Simulation summary

aqueous reaction H2F2O2Si2 (SMILES F[Si]1(F)O[SiH2]O1) + H3PO4 → SiF2(OSiH2OH)(OP(O)(OH)2), undissociated solutes at 1 mol L⁻¹ in pure water, no explicit solvent molecules; LC-ωPBE-D3(BJ)/SMD//B3LYP-D4 (remark: checked against only a few measurements); Gibbs free energy of reaction at 25 °C: -95.1 kJ mol⁻¹
aluminum nitride, O at the N position adjacent to Y at the Al position (ON–YAl), charge -1, atom: Y with 4 N at 2.17 to 2.88 Å and 1 O at 2.18 Å, part of the defect; DFT (r2SCAN); ground-state Bader charge of Y: 1.83 e
elementary step RuCl2(CO)3* → RuCl(CO)3* + Cl* on Cl-covered Ru(0001) with 3.9 preadsorbed Cl atoms per nm², in-plane cell area 1.02 nm²; r2SCAN+rVV10//rev-vdW-DF2 (remark: the same calculation in rev-vdW-DF2 missed its lab check on clean surfaces' barriers; any barrier to entering the layer is left out); transition-state energy referenced to the vapour-phase reactant: -4.26 eV
monoclinic ZrO2 (space group P21/c), Ir on Zr's site, net spin 1 μB at charge 0 and 0 μB at charge -1; HISS (remark: the host also self-traps holes; such values missed their lab check); FWHM at 0 K of the luminescence from hole capture by a centre of charge -1: 0.55 eV
amorphous In-Ga-Zn oxide (In:Ga:Zn = 3:2:1), O atom (bonded to 4 In at 2.12 to 2.31 Å), defect-free, quenched sample 7; r2SCAN with semicore states (remark: such values missed their lab check; a learned potential made the glass); C_Q (e²qQ/h) of ¹⁷O: -1.89 MHz
amorphous InGaZnO4 quenched at 3 K/ps, O atom (bonded to 2 Ga and 2 Zn; 2.78 Å from the defect) at interstitial H (charge -1; as a hydroxyl; nearest metals Ga at 2.4 Å, Ga at 2.4 Å, Zn at 2.6 Å, Ga at 3.2 Å and Ga at 3.3 Å); DFT (r2SCAN) (remark: such values missed their lab check; a learned potential made the glass; it may ionize in a larger cell; metals trap two of the electrons, and in HSE06 such forms are almost never as stable as charge +1); C_Q (e²qQ/h) of ¹⁷O: 3.20 MHz; electric-field-gradient (EFG) asymmetry η: 0.40
interstitial O near the interface of SiO2 on Si(110), 3.2 Å into the amorphous SiO2 from interface 1, bonded to 2 Si at charge 0, bonded to 1 H + 1 Si at charge -2; DFT (r2SCAN) (remark: one site in one model; one charge is only metastable; its rebonding leaves an atom further out short of a bond; the same calculation in HSE06 missed its lab check); ε(0/-1) − E_VBM, Si: 1.47 eV
amorphous ternary oxide containing indium and gallium in a mole ratio of 1 to 1, In atom (bonded to 6 O; 2.99 Å from the defect) at interstitial H (charge -1; as H on metal; nearest metals Ga at 1.5 Å, Ga at 1.7 Å, Ga at 2.9 Å, In at 3.0 Å and In at 3.3 Å); LAK on r2SCAN geometries (remark: such values missed their lab check, which had only other elements; a learned potential made the glass; usually not the lowest form at this charge); ¹¹⁵In NQCC (C_Q): -226 MHz
amorphous ternary oxide containing indium and gallium in a mole ratio of 1 to 5, O atom (bonded to 2 Ga; 3.18 Å from the defect) at an O vacancy (charge 0; the missing O was bonded to 1 In and 2 Ga; nearest metals Ga at 1.3 Å, Ga at 1.8 Å, In at 2.4 Å, Ga at 3.3 Å and Ga at 3.6 Å); HSE06 on r2SCAN geometries (remark: such values missed their lab check; a learned potential made the glass); C_Q (e²qQ/h) of ¹⁷O: -5.62 MHz
ordered Hf0.5Zr0.5O2 (space group #7), Sr at the Hf position adjacent to an O vacancy (SrHf–VO), polar orthorhombic phase, Hf and Zr in alternate (001) planes, charge +1, spin 1/2, on the O site with 2 Hf and 1 Zr at a mean 2.11 Å, about C1 symmetry, nucleus: Hf with 7 O at 2.09 to 2.23 Å, 3.81 Å from the atom with the most spin; DD-PBE0 on HSE06 geometries (remark: this charge is never the stable one); site spin magnetisation (Voronoi-cell integration): 0.000 electrons
gas-phase ligand-exchange reaction HfH(CH3O)3 + BH3 → HfH2(CH3O)2 + BH2OCH3; r2SCAN-D4//ωB97X-D3(BJ) (remark: not checked against measurements); molar reaction enthalpy ΔrH at T = 298 K: 30.2 kJ mol⁻¹
zirconium orthosilicate (space group #141), Y at the Zr position adjacent to an O vacancy (YZr–VO), charge -1, atom: O with 1 Si at 1.61 Å, 1 Zr at 2.20 Å and 1 Y at 2.24 Å, 2.2 Å from the defect; HSE06 ΔSCF on r2SCAN geometries (remark: such values missed their lab check); ΔBE(O 1s) vs. defect-free bulk: -0.60 eV
diffusion of C along the coincidence interface between Cu(111) and Ti-terminated TiN(111), lattices matched 4:3 by surface cells, in-plane rotation 30°, TiN lattice strained to fit by -2.4% and -2.4%; DFT (PBEsol) (remark: the same calculation in r2SCAN missed its lab check; an idealized interface); interstitial C migration energy along [-101]: 0.88 eV; interstitial C migration energy along [1-21]: 0.88 eV
OH- and H-passivated Si(100)-2×1 (one of each per dimer, OH lining one side of the row and H the other), O atom (in a molecule with no bond to the surface; bonded to C; accepting 2 H bonds from O) of intact adsorbed acetone, adsorption density 0.85 nm⁻²; r2SCAN ΔSCF on r2SCAN+rVV10 geometries (remark: not checked against measurements; the surface is metastable, as it has a lower form; at best metastable, as a reacted form is lower; less sure, as electrons probably drifted into a level that the hole pulls down; a charge-transfer final state, so the main line may lie higher); core-level O 1s binding-energy shift (relative to O bonded to C in gaseous acetone): -0.63 eV; final-state (screening) part of the O 1s shift (relative to O bonded to C in gaseous acetone): -2.40 eV
As vacancy near the pseudomorphic In0.5Ga0.5P/GaAs(001) interface, 4.9 Å into the GaAs from interface 1, site bonded to 4 Ga; hybrid DFT (HSE06) (remark: one site in one model; a metastable level; this method missed its lab check; includes rebonding); vertical CTL from q = 0 to q = -1 with respect to the GaAs VBM: 1.10 eV; energy gained by relaxing the defect in charge state -1 from the geometry of charge state 0: 0.45 eV; vertical CTL from q = -1 to q = 0 with respect to the GaAs VBM: 0.12 eV; energy gained by relaxing the defect in charge state 0 from the geometry of charge state -1: 0.53 eV; mass-weighted structural difference between the equilibrium geometries in charge states 0 and -1: 13.8 amu^½ Å
SiCH3 on Si-terminated TaSi2(10-12) with 11.8 preadsorbed Si atoms per nm², in-plane cell area 1.53 nm²; RPBE//rev-vdW-DF2 (remark: the same calculation in rev-vdW-DF2 missed its lab check on clean surfaces; the surface itself rearranges); formation energy referenced to gas-phase CH4, SiH4 and H2: 0.24 eV; change in adsorbate binding energy from the clean surface (positive = weakened, negative = strengthened): 0.28 eV
[Hf(H3SiO4)2(OH)4]2− in water, octahedral, singlet, ligand bound by 2 O, protonated at O ×6; ligand, in any protonation state: silicate; ωB97M-V/SMD//B3LYP-D4 with no outer waters; HOMO level: -10.110 eV; E_LUMO (possibly a diffuse state): 0.645 eV; implicit-solvent free energy of solvation: -790.4 kJ mol⁻¹; dipole moment about the center of mass: 7.81 D
clean MgO(100) surface, ordered monolayer of the carboxylic acid C9H18O2 (R-COOH → RCOO* + H*, R = octyl, H* on a surface anion), Γ = 4.55 molecules nm⁻², 2/cell; rev-vdW-DF2 (remark: this kind of calculation missed its lab check); d_SAM (top uncoated-surface atom to top adsorbate atom, excl. H): 11.1 Å
Ni2Al3 (space group #164), Si diffusing by the vacancy mechanism, Al-site substitutional–vacancy pair, vacancy also on the Al site; DFT (r2SCAN) (remark: this method missed its lab check); Ea for diffusion at constant cv: 1.02 eV
Si2N2O/Si(001), Si dangling bond (backed by three Si, a centre of the Pb family) with N in place of the Si near the interface, Si side of interface 1, d = 0.9 Å; hybrid DFT (HSE06) (remark: one site in one model; not checked against measurements); passivation reaction energy (negative if exothermic) exchanging atoms with N2 molecules and Si (Fermi level at mid-gap of Si): 0.59 eV
hafnium dioxide (space group #29), N at the O position (NO), on O bonded to 4 Hf at 2.18 Å on average, magnetization 0 μB per cell at charge +5 and 1 μB per cell at charge +4, not the lowest-energy form at charge +4; DFT (r2SCAN) (remark: it has rearranged away from the named sites; one charge is never the lowest (negative U); an unsure charge correction; a lower structure may be missing); generalised configuration coordinate offset ΔQ between the +5 and +4 charge states: 9.12 amu^½ Å; maximum atomic displacement between charge states +5 and +4: 1.13 Å
the gas-phase abstraction Al(N(CH3)2)3 + CH3 → Al(CH3NCH2)(N(CH3)2)2 + CH4; PW6B95-D3(BJ)//ωB97X-D3(BJ); molar reaction enthalpy ΔrH at T = 298 K: -67.7 kJ mol⁻¹
gaseous Ru(EtCp), name: (ethylcyclopentadienyl)ruthenium; G0W0@ωB97X-D3(BJ)//ωB97X-D3(BJ) (remark: not checked against measurements); binding energy of the occupied level numbered 19 from the HOMO, degenerate sets counted once: 17.8 eV; binding energy of the occupied level numbered 20 from the HOMO, degenerate sets counted once: 20.1 eV; binding energy of the occupied level numbered 21 from the HOMO, degenerate sets counted once: 22.1 eV; binding energy of the occupied level numbered 22 from the HOMO, degenerate sets counted once: 24.4 eV; binding energy of the occupied level numbered 23 from the HOMO, degenerate sets counted once: 26.4 eV
surface step SiH3CH3* → CH3* + SiH3* on Si-terminated tetragonal MoSi2(112) with a preadsorbed C6H6 coverage of 1.8 nm⁻², in-plane cell area 1.65 nm²; rev-vdW-DF2; stretched C-Si bond length in the TS geometry (bond breaking): 2.22 Å; imaginary frequency of the transition state (magnitude, rigid slab): 255 cm-1; q_Bader(ads) at the TS: -0.25 e; ZPE correction to Ea,fwd: -0.02 eV
InMe3 adsorbed on bare 4H-SiC(11-20), coverage 0.93 per nm², reacted: split into InCH3 (on C and Si), CH3 (on Si) and CH3 (on C), 2 In-C bonds opened; HSE06-D3//r2SCAN+rVV10 (remark: the same calculation in r2SCAN+rVV10 missed its lab check; other products may be lower); adsorption energy with surface reaction, referenced to the gas-phase molecule (exothermic negative): -5.59 eV
Al7BN8 (space group #8), Co at the B position (CoB), ordered phase of the alloy; DFT (r2SCAN); on-site magnetic moment of Co in the 0 charge state, integrated over the PAW sphere: 2.85 μB; on-site magnetic moment of Co in the -1 charge state, integrated over the PAW sphere: 2.51 μB; on-site magnetic moment of Co in the -2 charge state, integrated over the PAW sphere: 1.89 μB
monoclinic gallia, Ti at the Ga position adjacent to an O vacancy (TiGa–VO), 6 O around the Ga site (mean 2.00 Å) and 4 Ga around the O site (mean 2.01 Å), M = 0 μ_B for charge +3, 1 μ_B for charge +2; DD-r2SCAN (remark: one charge is never the lowest (negative U); the pair isn't bound at some charges); (3+/2+) triple donor level above the valence band: 3.34 eV; (3+/2+) triple donor level below the conduction band: 2.20 eV
short-circuited Ru(0001)/Pca2_1-ZrO2(001)/Ru(0001) heterostructure, 8 cation planes thick, hcp Ru strained to fit the film, abrupt single-domain model, polarization counted from cubic fluorite, polarized from bottom to top, with one O moved from the film's outermost layer into the electrode at the top interface, one per 80 Å², neutral cell, planes counted from the interface that the polarization points away from; r2SCAN+rVV10 (remark: not checked against measurements; the electrode is strained by up to 5.5%); avg. cation Bader charge, cation plane no. 7: 2.67 e; avg. cation Bader charge, cation plane no. 8: 2.36 e
elementary step Ir(CH2CHCH)* + * → Ir* + CH2CHCH* on Ir(100); harmonic transition-state theory on r2SCAN+rVV10//rev-vdW-DF2 (remark: the same calculation in rev-vdW-DF2 missed its lab check on barriers); log10 of the forward rate constant in s⁻¹ at 200 °C: 6.7; log10 of the forward rate constant in s⁻¹ at 300 °C: 7.8; log10 of the forward rate constant in s⁻¹ at 400 °C: 8.6; log10 of the site-normalized backward rate constant in s⁻¹ at unit coverages, 300 °C: 6.0
amorphous SiO2 with 2.1 OSiMe3 and 2.1 OH per nm², surface Si atom (bonded to O and 2 C, and to O of the adsorbate; 1.2 Å below the adsorbate-free surface's top heavy atom) beside reacted EtCOOH (turned into C4H9O2 (with CH3 from the slab, on Si)), coverage 0.69 per nm²; PBEsol ΔSCF on r2SCAN+rVV10 geometries (remark: its lab check passed, but had no case like this; one small patch, and a learned potential made the glass; the surface is metastable, as it has a lower form; other products may be lower); EB(Si 2p3/2) (adsorbate-free surface E_vac = 0, calibrated to one experimental line): 106.09 eV; Si 2p3/2 chemical shift referenced to the substrate's own Si 2p3/2 line: -2.04 eV
partially Br-substituted Ge(111):H (one H per top Ge atom, 0.8 H nm⁻² exchanged for Br), removal of one surface atom as GeBr(g), surface area of 1.25 nm² per cell; r2SCAN+rVV10 (remark: not checked against measurements; an upper bound); lowest removal energy found among the sites, with any ligands supplied by the surface: 5.06 eV
Pd(111) slab, initially bare, with F surface coverage of 11.4 atoms per square nanometre, surface area of 0.79 nm² per cell; r2SCAN+rVV10 (remark: a rebuilt layer, which a real surface needn't reach; from a provisional projection; its electronic state is in doubt; r2SCAN+rVV10's magnetism here may be an artefact); mean ICOHP of the intact Pd–Pd back bonds before modification, for surface Pd bonded to 2 F of the added atoms: -0.91 eV; mean ICOHP of remaining palladium–palladium back bonds after the modification at surface Pd attached to 2 added F: -0.78 eV